First-principles data

At the hybrid DFT (HSE06) level, La₂SnO [Cmcm] shows a calculated band gap of 0.0 eV.
According to hybrid DFT (HSE06), Ta3VSb12O32 [P1] has a calculated band gap of 2.5 eV.
At the hybrid DFT (HSE06) level, In2W3O12 [Pbcn] shows a calculated band gap of 6.2 eV.
At the HSE06+D3 level, NaMoSe₂ [P-1] (without spin polarization) shows a calculated band gap of 1.2 eV.